Calculations on the vacancy-N pair (Vac_O–N_O) in monoclinic InGaZnO4 [P2/m, No. 10] (Ga and Zn ordered in rows, charge 0, spin 1/2, on the O site with 2 Ga and 2 Zn at a mean 1.99 Å and the O site with 2 Ga and 2 Zn at a mean 2.03 Å, about C1 symmetry, nucleus: O with 2 Ga at 1.88 to 2.07 Å and 2 Zn at 2.02 to 2.04 Å, 2.07 Å from the atom with the most spin) with DD-PBE0 on HSE06 geometries (remark: this charge is never the stable one) yield an isotropic ¹⁷O hyperfine coupling a of -61.2 MHz, an axial ¹⁷O hyperfine coupling b (A∥ = a + 2b) of -9.28 MHz, a quadrupole coupling eQVzz/h of ¹⁷O of 1.87 MHz and a net spin on the atom (in its Voronoi cell) of 0.065 electrons.